Relaxed structures from a DFT study of a Si vacancy near the interface of Si3N4 on Si(111)

They can include metastable forms and reference structures, such as a clean host or a free molecule. Learned potentials proposed many of the starting structures, and made any amorphous part.

A periodic cell (H25N83Si171, net moment 2 μB), relaxed in HSE06:
279
Lattice="11.5491 0 0 0 13.3358 0 -0.9832 0.6514 26.3475" pbc="T T T"
Si 1.589 3.379 0.498
Si 7.407 6.482 0.467
Si 11.098 6.673 0.498
Si 3.588 6.908 0.581
Si 11.209 0.302 0.728
Si 5.26 3.589 0.707
Si 1.762 10.165 0.663
Si 5.675 10.193 0.708
Si 3.474 0.174 0.765
Si 9.296 10.223 0.936
Si 9.325 3.373 1.01
Si 7.47 0.186 1.163
Si 1.6 5.681 1.179
Si 11.289 8.985 1.276
Si 7.454 8.831 1.396
Si 3.667 9.087 1.457
Si 1.554 12.382 1.489
Si 5.449 12.39 1.54
Si 3.463 2.37 1.567
Si 7.24 2.483 1.635
Si 5.421 5.74 1.553
Si 11.305 2.397 1.723
Si 9.269 5.634 1.655
Si 9.412 12.412 1.804
Si 1.583 5.684 3.642
Si 11.283 8.985 3.728
Si 3.609 9.031 3.817
Si 7.418 8.958 3.8
Si 3.52 2.374 3.91
Si 5.461 5.715 3.929
Si 1.6 12.374 3.861
Si 5.455 12.38 3.878
Si 7.345 2.412 3.982
Si 11.269 2.365 4.033
Si 9.218 5.647 4.038
Si 9.399 12.378 4.085
Si 1.659 7.886 4.534
Si 3.476 4.619 4.591
Si 9.354 7.909 4.643
Si 7.396 11.23 4.601
Si 3.543 11.251 4.608
Si 1.638 1.238 4.741
Si 5.448 1.26 4.696
Si 11.244 4.612 4.665
Si 5.494 7.932 4.69
Si 11.3 11.186 4.688
Si 9.296 1.291 4.763
Si 7.249 4.539 4.959
Si 3.442 4.656 6.931
Si 1.667 7.891 6.925
Si 3.575 11.255 6.949
Si 5.511 1.22 7.024
Si 11.221 4.591 7.025
Si 5.505 7.942 7.042
Si 9.34 7.89 7.003
Si -0.257 11.247 7.025
Si 7.4 11.26 6.975
Si 1.667 1.256 7.082
Si 9.325 1.269 7.11
Si 7.18 4.458 7.445
Si 1.674 10.127 7.711
Si 9.331 10.141 7.72
Si 1.611 3.498 7.838
Si -0.252 6.806 7.766
Si 3.59 6.806 7.801
Si 7.389 6.787 7.849
Si 5.488 10.177 7.803
Si -0.27 13.497 7.841
Si 3.604 13.459 7.788
Si 9.294 3.469 7.918
Si 7.402 13.473 7.87
Si 5.818 3.633 9.992
Si 1.719 10.193 10.031
Si 9.379 10.203 10.04
Si -0.204 6.831 10.111
Si 3.673 13.508 10.113
Si 1.725 3.535 10.205
Si 3.657 6.79 10.166
Si 7.458 6.894 10.176
Si 5.515 10.207 10.165
Si -0.222 13.563 10.209
Si 9.438 3.479 10.268
Si 7.427 13.501 10.258
Si 3.786 2.455 10.665
Si -0.224 9.095 10.714
Si 3.583 9.032 10.832
Si 9.387 5.752 10.877
Si 7.476 9.118 10.862
Si 1.734 12.417 10.858
Si 9.403 12.39 10.881
Si 1.714 5.766 11.006
Si -0.188 2.449 11.126
Si 7.517 2.377 11.139
Si 5.607 5.749 11.076
Si 5.495 12.385 11.106
Si 3.713 2.412 13.021
Si -0.253 9.097 13.002
Si 3.496 9.057 13.146
Si 9.388 5.82 13.195
Si 7.424 9.111 13.175
Si 9.408 12.363 13.202
Si 1.702 12.462 13.189
Si 1.802 5.818 13.395
Si 5.633 5.747 13.529
Si 5.42 12.34 13.54
Si 7.515 2.327 13.624
Si -0.241 2.584 13.552
Si 1.746 1.393 13.943
Si 9.39 8.062 13.878
Si -0.173 11.272 13.883
Si 5.458 8.109 13.993
Si 7.472 11.279 14.021
Si 3.683 4.503 14.066
Si 1.548 8.074 14.075
Si -0.224 5.046 14.209
Si 3.409 11.134 14.169
Si 9.58 1.078 14.294
Si 5.365 1.243 14.309
Si 7.666 4.668 14.334
H 7.647 11.095 15.493
N 9.695 8.226 15.596
N 5.391 8.694 15.623
N 0.165 11.233 15.62
N 2.036 1.454 15.653
N 3.566 3.895 15.667
H 7.138 2.146 15.795
N -0.526 5.877 15.822
N 1.05 8.439 15.794
N 3.015 10.462 15.808
N 9.864 13.59 15.858
N 4.829 1.26 16.04
N 8.11 4.811 16.03
H 9.386 9.117 15.971
H 6.138 8.345 16.217
H 1.623 0.752 16.268
Si 3.391 2.257 16.276
Si -0.409 7.621 16.314
Si 1.341 10.116 16.316
Si 9.732 5.016 16.64
Si 4.314 9.578 16.626
H -0.283 3.193 16.684
Si -0.566 12.404 16.66
N 7.197 2.249 16.806
N 10.291 3.398 16.86
Si 8.782 13.371 17.2
Si 7.126 3.943 17.257
Si 4.045 4.4 17.267
N 7.06 13.018 17.272
Si 5.972 1.161 17.365
N 5.65 4.611 17.498
H 3.241 7.637 17.51
H 8.199 7.896 17.535
H 3.528 12.424 17.583
H 2.014 5.442 17.659
N 5.233 10.574 17.681
N 9.688 11.918 17.669
N 0.682 13.062 17.709
N 3.671 8.513 17.791
N 3.28 2.875 17.863
N 2.95 5.528 18.034
N 10.855 8.162 18.044
N 0.998 10.409 18.017
Si 6.625 11.511 18.041
H 0.368 0.58 18.16
N 9.583 5.822 18.155
Si 9.651 2.723 18.29
N 9.397 1.048 18.439
Si 9.287 7.448 18.395
N 7.863 10.367 18.531
N 3.231 12.155 18.513
N 8.183 3.623 18.644
Si 1.565 11.94 18.705
H 10.063 5.38 18.93
N 5.142 1.435 19.001
Si 0.097 9.346 19.037
Si 9.254 11.221 19.14
H 0.151 3.528 19.171
Si 4.464 11.156 19.181
Si 4.441 8.385 19.302
Si 3.772 2.561 19.434
N -0.597 2.904 19.439
N 6.134 8.117 19.375
H 7.337 1.085 19.54
N 5.897 12.068 19.484
Si 3.081 5.579 19.745
Si 7.352 9.256 19.675
Si 8.695 0.673 19.945
H 1.657 1.709 19.918
N 8.481 7.782 19.992
N 10.352 10.158 20.007
N 3.705 7.13 20.149
Si 7.793 4.179 20.179
Si 5.587 13.587 20.162
N 4.071 4.163 20.262
N 6.61 5.418 20.296
N 4.13 9.815 20.267
N 8.6 12.332 20.315
N 1.19 9.004 20.352
N 1.508 11.967 20.439
N 2.45 1.994 20.485
N 1.53 6.106 20.545
Si 6.836 7.017 20.474
Si 2.203 7.689 20.837
H 9.084 7.888 20.813
N 9.282 4.527 20.945
Si 10.371 3.162 21.01
N 9.171 1.821 21.159
N 6.773 3.24 21.231
Si 5.508 4.415 21.223
N 7.207 9.935 21.212
N 4.375 12.96 21.257
Si 1.36 10.488 21.371
N 6.573 0.657 21.561
Si 2.771 12.514 21.61
Si 7.743 11.547 21.708
N 0.326 3.916 21.797
Si 10.213 10.096 21.786
Si 0.66 5.576 21.915
Si 7.61 1.964 21.973
Si 3.764 9.65 22.032
N 6.534 7.355 22.147
Si 2.076 1.97 22.201
N 2.741 10.941 22.332
N 2.718 8.265 22.385
Si 9.425 5.035 22.538
N 10.705 6.202 22.549
Si 6.603 8.979 22.541
N 0.149 10.43 22.521
N 9.121 11.164 22.598
Si 5.491 13.142 22.564
N 9.608 8.695 22.765
N 2.428 13.685 22.755
N 5.186 4.986 22.871
N 6.531 11.893 22.998
H 2.603 5.493 23.109
N 5.078 9.553 23.057
N 0.601 1.923 23.189
N 3.329 2.698 23.252
N 8.051 5.508 23.333
N 1.682 5.888 23.29
N 9.942 3.61 23.414
Si 6.454 6.111 23.393
Si 0.09 3.522 23.496
N 7.802 1.905 23.673
Si 10.469 7.473 23.675
Si 1.962 7.544 23.784
Si 8.9 9.923 23.788
Si 3.294 1.08 24.022
Si 4.389 3.856 24.007
N 4.961 13.91 24.006
N 0.413 8.204 24.146
N 7.282 9.537 24.075
Si 5.943 10.657 24.062
Si 0.177 9.939 24.181
Si 6.348 1.532 24.565
Si 9.114 2.668 24.596
Si 0.584 1.708 24.896
N 5.589 2.985 24.887
N 10.159 10.161 24.912
Si 8.338 5.696 25.015
H 3.883 7.978 24.989
H 2.006 11.191 24.98
N 0.622 3.483 25.167
H 6.268 3.657 25.238
N 6.718 6.443 25.162
N 9.655 6.873 25.156
N 2.947 7.641 25.187
H 4.942 12.247 25.22
H 3.368 5.57 25.328
N 1.114 10.821 25.278
H 10.121 11.084 25.325
N 2.155 0.986 25.377
N 10.344 1.467 25.354
N 3.871 4.694 25.398
N 5.059 11.245 25.376
N 8.526 4.033 25.609
H 7.659 13.346 25.625
H 8.124 11.258 25.845
N 7.059 0.784 25.878

A periodic cell (H25N83Si171, charge -1, net moment 1 μB), relaxed in HSE06:
279
Lattice="11.5491 0 0 0 13.3358 0 -0.9832 0.6514 26.3475" pbc="T T T"
Si 1.593 3.383 0.487
Si 7.423 6.495 0.469
Si 11.129 6.675 0.489
Si 3.608 6.913 0.58
Si 11.213 0.308 0.732
Si 5.27 3.596 0.703
Si 1.774 10.17 0.665
Si 5.686 10.206 0.724
Si 3.477 0.175 0.758
Si 9.334 3.382 1.002
Si 9.314 10.226 0.951
Si 7.477 0.191 1.162
Si 1.632 5.677 1.196
Si 11.311 8.984 1.291
Si 7.465 8.846 1.415
Si 3.463 2.372 1.532
Si 3.681 9.092 1.463
Si 1.56 12.386 1.492
Si 7.248 2.486 1.631
Si 5.438 5.748 1.55
Si 9.306 5.654 1.625
Si 5.453 12.408 1.559
Si 11.31 2.406 1.722
Si 9.418 12.419 1.815
Si 1.65 5.666 3.68
Si 11.316 8.989 3.743
Si 3.632 9.037 3.826
Si 7.429 8.98 3.821
Si 3.509 2.37 3.855
Si 5.505 5.711 3.921
Si 1.603 12.385 3.864
Si 5.453 12.422 3.906
Si 7.338 2.441 3.976
Si 11.264 2.377 4.034
Si 9.286 5.686 3.985
Si 9.401 12.392 4.099
Si 3.548 4.57 4.629
Si 1.696 7.873 4.551
Si 9.38 7.937 4.641
Si 3.549 11.261 4.613
Si 7.387 11.263 4.622
Si 1.632 1.248 4.74
Si 5.417 1.316 4.718
Si 11.284 4.627 4.666
Si 5.513 7.927 4.697
Si 11.308 11.194 4.691
Si 9.283 1.309 4.764
Si 7.363 4.601 4.883
Si 1.789 7.777 6.944
Si 5.221 1.683 7.039
Si 3.766 4.21 6.98
Si 11.282 4.619 7.028
Si 9.367 7.971 7.002
Si -0.241 11.219 7.029
Si 3.577 11.284 6.954
Si 7.323 11.408 6.996
Si 1.58 1.244 7.089
Si 9.263 1.307 7.115
Si 5.54 7.908 7.05
Si 7.256 4.515 7.284
Si 1.718 10.071 7.708
Si 9.292 10.233 7.71
Si 1.665 3.481 7.828
Si 3.742 6.546 7.79
Si -0.218 6.84 7.76
Si 7.469 6.795 7.809
Si 5.476 10.176 7.798
Si 3.557 13.513 7.772
Si 11.21 13.474 7.836
Si 7.202 0.396 7.859
Si 9.33 3.523 7.882
Si 1.718 10.174 10.029
Si 9.358 10.207 10.032
Si 5.762 3.574 10.057
Si -0.203 6.824 10.109
Si 3.637 13.515 10.108
Si 1.715 3.508 10.208
Si 3.69 6.731 10.16
Si 7.444 6.854 10.153
Si 5.503 10.199 10.161
Si -0.254 13.554 10.204
Si 7.375 13.551 10.25
Si 9.391 3.475 10.253
Si 3.76 2.436 10.747
Si -0.239 9.092 10.701
Si 3.582 8.992 10.809
Si 7.462 9.088 10.839
Si 1.71 12.406 10.848
Si 9.383 5.744 10.871
Si 9.352 12.402 10.857
Si 1.717 5.747 10.995
Si -0.223 2.449 11.109
Si 5.613 5.693 11.116
Si 5.465 12.386 11.09
Si 7.472 2.393 11.195
Si -0.269 9.093 12.992
Si 3.666 2.384 13.07
Si 3.49 9.035 13.131
Si 9.373 5.809 13.192
Si 7.41 9.098 13.156
Si 9.38 12.367 13.186
Si 1.683 12.457 13.187
Si 1.792 5.805 13.389
Si -0.264 2.57 13.544
Si 5.4 12.336 13.528
Si 5.626 5.744 13.554
Si 7.507 2.314 13.652
Si 9.376 8.052 13.87
Si -0.195 11.269 13.872
Si 1.716 1.38 13.983
Si 5.45 8.097 13.999
Si 7.451 11.268 14.003
Si 3.673 4.493 14.078
Si 1.535 8.065 14.061
Si 3.394 11.12 14.15
Si -0.237 5.036 14.202
Si 9.556 1.074 14.299
Si 5.347 1.234 14.323
Si 7.653 4.659 14.347
H 7.626 11.086 15.477
N 9.685 8.222 15.591
N 5.396 8.722 15.617
N 0.149 11.227 15.615
N 2.002 1.45 15.695
N 3.555 3.888 15.683
H 7.14 2.138 15.806
N -0.533 5.872 15.823
N 1.04 8.435 15.786
N 3.005 10.458 15.8
N 9.859 13.584 15.861
N 8.107 4.808 16.044
H 9.386 9.119 15.958
N 4.81 1.247 16.059
H 6.158 8.395 16.205
H 1.58 0.768 16.326
Si 3.372 2.25 16.29
Si -0.417 7.617 16.304
Si 1.331 10.111 16.304
Si 9.73 5.013 16.644
Si 4.308 9.585 16.619
H -0.288 3.182 16.674
Si -0.577 12.398 16.655
N 7.187 2.244 16.818
N 10.293 3.397 16.872
Si 8.777 13.369 17.201
Si 7.123 3.939 17.265
Si 4.043 4.393 17.275
N 7.055 13.016 17.277
Si 5.961 1.158 17.371
N 5.647 4.602 17.516
H 3.24 7.639 17.505
H 8.193 7.891 17.535
H 3.524 12.426 17.58
H 2.015 5.44 17.662
N 5.226 10.577 17.681
N 9.68 11.914 17.671
N 0.665 13.054 17.717
N 3.672 8.514 17.787
N 3.272 2.873 17.878
N 2.951 5.527 18.038
N 10.85 8.162 18.041
N 0.998 10.403 18.011
Si 6.621 11.51 18.04
H 0.337 0.56 18.179
N 9.581 5.82 18.162
Si 9.653 2.719 18.296
N 9.396 1.044 18.442
Si 9.284 7.446 18.393
N 7.857 10.366 18.533
N 3.226 12.155 18.51
N 8.185 3.618 18.65
Si 1.56 11.934 18.701
H 10.071 5.384 18.933
N 5.139 1.435 19.012
Si 0.094 9.344 19.032
Si 9.25 11.22 19.14
H 0.148 3.522 19.179
Si 4.46 11.157 19.178
Si 4.442 8.386 19.297
Si 3.772 2.561 19.442
N -0.595 2.894 19.45
N 6.133 8.117 19.376
H 7.334 1.083 19.541
N 5.893 12.067 19.485
Si 3.085 5.579 19.747
Si 7.351 9.256 19.677
Si 8.691 0.671 19.945
H 1.646 1.743 19.915
N 8.481 7.784 19.993
N 10.351 10.158 20.006
N 3.708 7.131 20.146
Si 7.797 4.179 20.181
Si 5.586 13.585 20.165
N 4.072 4.164 20.27
N 6.615 5.418 20.299
N 1.188 9.002 20.35
N 4.129 9.816 20.265
N 8.597 12.331 20.317
N 1.508 11.963 20.436
N 2.447 1.991 20.488
N 1.534 6.106 20.545
Si 6.836 7.019 20.477
Si 2.206 7.69 20.834
H 9.085 7.89 20.813
N 9.287 4.527 20.944
Si 10.37 3.158 21.019
N 9.168 1.817 21.161
N 6.776 3.241 21.235
Si 5.511 4.417 21.225
N 7.205 9.935 21.214
N 4.374 12.956 21.259
Si 1.361 10.486 21.368
N 6.571 0.656 21.564
Si 2.769 12.513 21.607
Si 7.743 11.547 21.71
N 0.335 3.916 21.796
Si 10.215 10.098 21.785
Si 0.668 5.576 21.916
Si 7.609 1.962 21.975
Si 3.767 9.652 22.03
N 6.534 7.357 22.149
Si 2.073 1.968 22.201
N 2.741 10.94 22.33
N 2.724 8.268 22.38
Si 9.43 5.039 22.534
N -0.836 6.203 22.542
Si 6.602 8.981 22.544
N 0.15 10.434 22.519
N 9.122 11.164 22.597
Si 5.49 13.14 22.566
N 9.613 8.695 22.76
N 2.428 13.684 22.752
N 5.193 4.987 22.872
N 6.533 11.894 23.001
H 2.61 5.494 23.114
N 5.079 9.559 23.061
N 0.597 1.916 23.183
N 3.329 2.697 23.25
N 8.061 5.516 23.331
N 1.691 5.892 23.29
N 9.942 3.603 23.398
Si 6.462 6.114 23.396
Si 0.091 3.517 23.49
N 7.805 1.901 23.673
Si 10.48 7.475 23.667
Si 1.972 7.548 23.782
Si 8.904 9.921 23.788
Si 3.293 1.078 24.02
Si 4.394 3.855 24.004
N 4.959 13.907 24.005
N 0.423 8.209 24.137
N 7.286 9.539 24.075
Si 5.946 10.66 24.07
Si 0.183 9.943 24.18
Si 6.35 1.525 24.565
Si 9.118 2.668 24.592
Si 0.582 1.706 24.893
N 5.593 2.981 24.879
N 10.164 10.157 24.908
Si 8.351 5.705 25.017
H 3.891 7.994 24.982
H 2.012 11.193 24.978
N 9.679 6.875 25.146
N 0.621 3.484 25.155
H 6.269 3.651 25.237
N 6.731 6.453 25.159
N 2.958 7.65 25.181
H 4.951 12.252 25.227
H 3.39 5.582 25.32
N 1.12 10.823 25.276
H 10.123 11.068 25.343
N 2.152 0.979 25.368
N 10.345 1.468 25.351
N 3.882 4.7 25.39
N 5.068 11.251 25.385
N 8.536 4.035 25.599
H 7.661 13.335 25.625
N 7.056 0.77 25.875
H 8.145 11.255 25.857

A periodic cell (H25N83Si171, charge -2), relaxed in HSE06:
279
Lattice="11.5491 0 0 0 13.3358 0 -0.9832 0.6514 26.3475" pbc="T T T"
Si 1.601 3.397 0.501
Si 7.427 6.517 0.463
Si 11.134 6.691 0.482
Si 3.608 6.932 0.574
Si 11.218 0.326 0.741
Si 5.272 3.613 0.712
Si 1.775 10.19 0.665
Si 5.688 10.226 0.73
Si 3.487 0.197 0.771
Si 9.335 3.397 1.006
Si 9.319 10.248 0.95
Si 7.48 0.211 1.17
Si 1.634 5.696 1.199
Si 11.315 9.003 1.297
Si 7.47 8.867 1.413
Si 5.441 5.776 1.535
Si 3.682 9.112 1.462
Si 1.568 12.407 1.5
Si 3.473 2.39 1.564
Si 7.248 2.502 1.65
Si 9.314 5.675 1.612
Si 5.459 12.427 1.581
Si 11.313 2.424 1.733
Si 9.423 12.439 1.823
Si 1.662 5.692 3.684
Si 11.324 9.024 3.744
Si 7.438 9.009 3.819
Si 3.636 9.068 3.825
Si 3.535 2.406 3.898
Si 5.515 5.752 3.894
Si 1.614 12.417 3.875
Si 5.462 12.472 3.936
Si 11.272 2.401 4.046
Si 7.329 2.472 4.001
Si 9.308 5.714 3.967
Si 9.405 12.422 4.107
Si 1.698 7.903 4.55
Si 3.567 4.624 4.638
Si 9.392 7.963 4.63
Si 3.559 11.289 4.621
Si 7.393 11.285 4.627
Si 11.296 4.653 4.675
Si 5.519 7.96 4.689
Si 11.315 11.228 4.697
Si 1.645 1.28 4.754
Si 9.281 1.34 4.775
Si 5.426 1.352 4.822
Si 7.378 4.66 4.85
Si 1.772 7.814 6.944
Si 3.935 4.317 6.974
Si 11.28 4.602 7.043
Si 5.542 7.949 7.046
Si 9.39 7.984 6.991
Si -0.238 11.268 7.037
Si 3.571 11.28 6.965
Si 7.351 11.394 7.003
Si 1.622 1.276 7.104
Si 9.247 1.333 7.127
Si 5.262 1.661 7.19
Si 7.102 4.591 7.216
Si -0.218 6.83 7.749
Si 1.699 10.091 7.708
Si 9.314 10.233 7.705
Si 11.221 0.195 7.833
Si 1.761 3.532 7.794
Si 3.723 6.613 7.763
Si 7.478 6.829 7.766
Si 5.483 10.193 7.795
Si 3.572 13.485 7.786
Si 7.217 0.344 7.868
Si 9.22 3.566 7.851
Si 5.73 3.448 9.967
Si 1.707 10.162 10.032
Si 9.354 10.185 10.029
Si 3.689 6.723 10.136
Si -0.209 6.805 10.1
Si 7.429 6.831 10.118
Si 3.618 13.486 10.122
Si 1.718 3.497 10.182
Si 9.344 3.467 10.228
Si 5.498 10.189 10.16
Si -0.262 13.55 10.202
Si 7.381 13.522 10.258
Si -0.245 9.069 10.699
Si 3.74 2.402 10.769
Si 3.578 8.979 10.803
Si 7.451 9.061 10.829
Si 9.367 5.732 10.855
Si 1.694 12.39 10.858
Si 9.353 12.378 10.86
Si 5.605 5.611 11.033
Si 1.719 5.733 10.978
Si -0.244 2.456 11.072
Si 5.459 12.37 11.094
Si 7.44 2.368 11.195
Si -0.276 9.079 12.99
Si 3.643 2.361 13.082
Si 3.484 9.028 13.124
Si 7.401 9.084 13.148
Si 9.362 5.798 13.178
Si 1.671 12.449 13.196
Si 9.375 12.351 13.188
Si 1.788 5.793 13.376
Si -0.28 2.562 13.519
Si 5.618 5.719 13.496
Si 5.395 12.323 13.531
Si 7.495 2.296 13.648
Si 9.367 8.039 13.866
Si -0.202 11.255 13.874
Si 1.698 1.374 13.994
Si 5.441 8.075 13.981
Si 7.444 11.252 14.004
Si 3.668 4.479 14.069
Si 1.532 8.053 14.056
Si 3.389 11.11 14.147
Si -0.245 5.027 14.186
Si 9.544 1.065 14.291
Si 5.335 1.221 14.326
Si 7.641 4.644 14.331
H 7.622 11.064 15.478
N 9.676 8.214 15.591
N 5.38 8.684 15.611
N 0.143 11.215 15.621
N 1.978 1.463 15.71
N 3.558 3.888 15.684
H 7.138 2.136 15.808
N -0.541 5.868 15.813
N 1.037 8.425 15.787
N 3.002 10.447 15.8
H 9.384 9.116 15.95
N 9.859 13.582 15.86
N 8.094 4.805 16.035
N 4.795 1.238 16.066
H 6.133 8.343 16.201
H 1.557 0.787 16.346
Si 3.362 2.251 16.29
Si -0.423 7.61 16.296
Si 1.329 10.101 16.303
H -0.305 3.174 16.648
Si 9.718 5.014 16.629
Si 4.306 9.571 16.61
Si -0.581 12.393 16.651
N 7.175 2.245 16.82
N 10.285 3.401 16.872
Si 8.776 13.37 17.197
Si 7.118 3.94 17.262
Si 4.043 4.393 17.274
N 7.053 13.017 17.275
Si 5.952 1.157 17.369
N 5.644 4.606 17.528
H 3.241 7.633 17.509
H 8.182 7.901 17.535
H 3.518 12.423 17.57
H 2.014 5.438 17.663
N 5.226 10.569 17.671
N 9.676 11.915 17.671
N 0.658 13.048 17.719
N 3.671 8.51 17.788
N 3.269 2.876 17.881
N 2.95 5.528 18.039
N 10.845 8.161 18.04
N 0.999 10.398 18.013
Si 6.618 11.509 18.032
N 9.568 5.824 18.148
H 0.321 0.549 18.186
Si 9.651 2.722 18.296
N 9.394 1.046 18.439
Si 9.278 7.45 18.384
N 7.854 10.367 18.532
N 3.223 12.152 18.501
N 8.183 3.62 18.65
Si 1.558 11.931 18.698
H 10.072 5.392 18.913
N 5.136 1.435 19.015
Si 0.09 9.343 19.03
Si 9.246 11.222 19.139
H 0.147 3.522 19.177
Si 4.457 11.153 19.166
Si 4.441 8.385 19.297
Si 3.77 2.563 19.443
N 6.133 8.118 19.377
H 7.331 1.088 19.537
N -0.597 2.896 19.451
N 5.886 12.067 19.477
Si 3.085 5.58 19.746
Si 7.349 9.258 19.676
Si 8.688 0.675 19.942
H 1.643 1.751 19.919
N 8.479 7.787 19.99
N 10.348 10.161 20.004
N 3.708 7.131 20.146
Si 7.796 4.181 20.18
Si 5.583 13.584 20.164
N 4.071 4.166 20.273
N 6.616 5.422 20.302
N 4.127 9.817 20.261
N 8.593 12.335 20.313
N 1.184 9.003 20.35
N 1.51 11.966 20.434
N 2.446 1.994 20.492
N 1.533 6.109 20.543
Si 6.838 7.022 20.478
Si 2.205 7.693 20.831
H 9.086 7.893 20.808
N 9.285 4.529 20.945
Si 10.37 3.162 21.021
N 9.167 1.819 21.159
N 6.774 3.243 21.235
Si 5.511 4.42 21.228
N 7.202 9.941 21.212
N 4.375 12.96 21.261
Si 1.36 10.489 21.366
N 6.573 0.656 21.56
Si 2.769 12.518 21.609
Si 7.74 11.553 21.708
N 0.335 3.92 21.798
Si 10.214 10.105 21.782
Si 0.667 5.58 21.914
Si 7.609 1.964 21.976
Si 3.767 9.657 22.028
N 6.534 7.363 22.148
Si 2.075 1.973 22.207
N 2.74 10.943 22.328
N 2.726 8.272 22.375
Si 9.431 5.043 22.535
N -0.837 6.21 22.535
Si 6.601 8.987 22.544
N 0.149 10.444 22.515
N 9.12 11.171 22.593
Si 5.49 13.147 22.567
N 9.611 8.703 22.753
N 2.43 13.688 22.757
N 5.194 4.994 22.872
N 6.531 11.898 23
H 2.608 5.499 23.116
N 5.078 9.566 23.06
N 0.602 1.925 23.192
N 3.332 2.703 23.25
N 8.063 5.52 23.331
N 1.689 5.9 23.287
N 9.945 3.608 23.399
Si 6.465 6.12 23.397
Si 0.094 3.525 23.496
N 7.808 1.904 23.673
Si 10.48 7.484 23.661
Si 1.972 7.557 23.778
Si 8.903 9.928 23.785
Si 3.296 1.086 24.026
Si 4.395 3.863 24.007
N 4.963 13.917 24.004
N 0.423 8.219 24.126
N 7.285 9.546 24.073
Si 5.945 10.667 24.072
Si 0.183 9.953 24.178
Si 6.353 1.534 24.568
Si 9.12 2.676 24.597
Si 0.587 1.718 24.905
N 5.595 2.989 24.876
N 10.164 10.16 24.901
Si 8.353 5.714 25.02
H 3.893 7.998 24.974
H 2.012 11.201 24.976
N 9.682 6.886 25.137
N 0.626 3.496 25.162
H 6.264 3.658 25.249
N 6.734 6.466 25.153
N 2.956 7.667 25.173
H 4.961 12.267 25.229
H 3.385 5.585 25.322
N 1.117 10.838 25.272
N 2.16 0.995 25.376
N 10.348 1.48 25.355
N 3.882 4.706 25.392
H 10.12 11.062 25.354
N 5.069 11.265 25.386
N 8.535 4.043 25.599
H 7.667 13.351 25.636
N 7.057 0.783 25.88
H 8.156 11.28 25.854
